Calculated properties

Calculations on the point defect As_Si (next to 6 Co and 3 Pd) in Co1 Pd1 Si1 (space group P6̄2m) (1 of 9 replaced) with PBEsol (remark: doubtful) yield a net magnetic moment of the simulation cell (spin only) of 3.728 μ_B.
Calculations on a neutral Co vacancy in CoAl2O4 (space group Fd-3m) (56-atom cell) with r2SCAN yield a net magnetic moment of the simulation cell (spin only) of 2.966 μ_B and a largest atomic spin magnetic moment of 2.592 μ_B.
With r2SCAN+rVV10, we obtain for the neutral point defect Nᵢ in Al1 N5 Sc3 Y1 (space group Cm) (50-site supercell) a net magnetic moment of the simulation cell (spin only) of 1 μ_B and a largest atomic spin magnetic moment of 0.143 μ_B.
With r2SCAN, we obtain for the point defect F_O in nitratine (NaNO₃) (doped with 16.7% fluorine) a net magnetic moment of the simulation cell (spin only) of 1 μ_B and a largest atomic spin magnetic moment of 0.327 μ_B.
Calculations on the point defect F_O (site 5 of 5) in ordered PbHf₀.₅Ti₀.₅O₃ (space group Pmm2) (doped with 8.33% fluorine) with PBE0 (remark: doubtful) yield a net magnetic moment of the simulation cell (spin only) of 0.250 μ_B and a largest atomic spin magnetic moment of 0.119 μ_B.
With PBE, we obtain for the point defect Mn_Zn in schafarzikite-type ZnSb₂O₄ (1 of 4 replaced) a net magnetic moment of the simulation cell (spin only) of 5 μ_B and a largest atomic spin magnetic moment of 4.048 μ_B.
Calculations on a neutral S vacancy (site 1 of 4) in ZrSn3S8 (space group C2/m) (24-atom cell) with PBE+D3(BJ) (remark: doubtful) yield a net magnetic moment of the simulation cell (spin only) of 0.116 μ_B and a largest atomic spin magnetic moment of 0.019 μ_B.
Calculations on the point defect Te_Br in rock-salt NaBr (space group Fm3̄m) (1 of 16 replaced) with r2SCAN+rVV10 yield a net magnetic moment of the simulation cell (spin only) of 1 μ_B and a largest atomic spin magnetic moment of 0.430 μ_B.
With PBEsol, we obtain for the point defect P_S (next to 3 Cd and 1 Zn) in ordered Cd₀.₅Zn₀.₅S₀.₇₅Se₀.₂₅ (space group P3m1) (doped with 8.33% phosphorus) (remark: doubtful: the moment doesn't fit the electron count, so bands are partly filled on this k-mesh) a net magnetic moment of the simulation cell (spin only) of 0.556 μ_B and a largest atomic spin magnetic moment of 0.121 μ_B.
With LDA, we obtain for the point defect P_C in a sheet of C (doped with 12.5% phosphorus) (remark: doubtful) a net magnetic moment of the simulation cell (spin only) of 0.485 μ_B and a largest atomic spin magnetic moment of 0.058 μ_B.
With rSCAN, we obtain for the point defect Bi_Sn in ordered Sn₀.₅Si₀.₅C (space group P6₃mc) (doped with 25% bismuth) a net magnetic moment of the simulation cell (spin only) of 1 μ_B and a largest atomic spin magnetic moment of 0.263 μ_B.
With HSE06, we obtain for the point defect O_N (site 2 of 6) in Al5 In1 N6 (space group P3m1) (doped with 16.7% oxygen) (remark: doubtful) a net magnetic moment of the simulation cell (spin only) of 0.056 μ_B and a largest atomic spin magnetic moment of 0.013 μ_B.